Calculated properties

crystal & space group & case & theory & vacuum work function [eV] \\
\hline
LiSc2GaO & P4/mmm & (101) surface & r2SCAN & 2.79 \\